Computed values

Within r²SCAN+rVV10 on r²SCAN geometries, cleavage through a sheet of Fe on Mo sites in the (001) plane of MoSi2 [I4/mmm] (C11b structure, 2.44 Fe per nm² or 1 per 4 primitive cells of the plane, neutral cell, cut between atomic planes 1.33 Å apart, with Si outermost on both sides) (remark: not checked against measurements) is found to have an E_seg per Fe atom (bulk → relaxed cleavage surface, negative values weaken cohesion) of -1.26 eV, a change in relaxed work of separation ΔW_sep/W_sep,0 relative to the pure crystal of -9.0 % and a relaxed cleavage energy (sum over both faces) of 4.98 J/m².